{"compound": "GaAs–GaP alloy (50% GaP) doped with Be to 10^19.6 cm⁻³, grown at 720 °C, anion share 0.75 and a hydrogen partial pressure of 10^−1 bar, with a post-growth anneal at 550 °C", "method": "VASP (PBEsol)", "log₁₀(p/cm⁻³)": 19.60, "acceptor ionization energy [eV]": 0.0297, "log₁₀(compensating charge density/cm⁻³)": 14.79, "dopant supersaturation [eV]": -0.274}
{"compound": "CaYAlO4", "space_group": "I4mm", "method": "DFT (r2SCAN)", "density [g/cm3]": 4.67, "formation energy with respect to competing phases [meV atom⁻¹]": 16, "cohesive energy per atom [eV per atom]": 6.53}
{"compound": "TlBiF8", "space_group": "Cmmm, orthorhombic", "method": "optB86b-vdW", "density [g/cm3]": 6.06, "formation energy with respect to competing phases [meV atom⁻¹]": 11}
{"compound": "tsumgallite (gallium oxyhydroxide)", "method": "DFT (r2SCAN)", "magnetization M [Bohr magnetons per atom]": 0.0}